Simulation summary

DFT (PBE) gives AlGaAs$_2$ (P$\bar{4}$m2, #115) (in the unit cell of AlGaP$_2$) (remark: doubtful) a conduction-band effective mass of 0.34 m_e.
DFT (PBE) gives Sr$_2$ScNbO$_6$ (P4/mmm, #123) (remark: doubtful) a conduction-band effective mass of 0.42 m_e.
MS2 predicts that LuAlZrO$_5$ (Amm2, #38) (under 6 GPa pressure) has a conduction-band effective mass of 0.64 m_e.
MS2 predicts that Al$_2$PSb (P3m1, #156) has a conduction-band effective mass of 0.19 m_e.
PBEsol+D3 gives In3GaTeSe3 (Pm) (-0.75% biaxial strain in the (001) plane) a conduction-band effective mass of 0.08 m_e.
r2SCAN meta-GGA gives SnSiO4 (P-3m1) a conduction-band effective mass of 0.50 m_e.
DFT (PBEsol) gives Sr$_2$PH (P3m1, #156) a conduction-band effective mass of 1.42 m_e.
DFT (PBE) gives Tl$_3$BiF$_6$ (Fm$\bar{3}$m, #225) (under 0.5 GPa pressure) a conduction-band effective mass of 0.83 m_e.
LAK gives BaZnPF (P4/nmm, #129) a conduction-band effective mass of 0.27 m_e.
TASK predicts that Zr$_3$Se$_2$S$_4$ (P$\bar{1}$, #2) (remark: doubtful) has a conduction-band effective mass of 0.63 m_e.
r2SCAN meta-GGA predicts that Rb6ClBr5 (C2/m) (-1% biaxial strain in the (100) plane) has a conduction-band effective mass of 0.34 m_e.
DFT-LDA gives Pb$_2$MgMoO$_6$ (I4/m, #87) a conduction-band effective mass of 0.97 m_e.
DFT (PBE) predicts that GeZr$_2$SiO$_8$ (Cmm2, #35) has a conduction-band effective mass of 0.83 m_e.
SCAN predicts that HfZrTi$_2$S$_8$ (P2/m, #10) (remark: doubtful) has a conduction-band effective mass of 0.82 m_e.
DFT-LDA gives GaVO4 (Cmmm) a conduction-band effective mass of 0.70 m_e.
DFT (PBEsol) predicts that BaPbZr$_2$O$_6$ (Cm, #8) has a conduction-band effective mass of 0.67 m_e.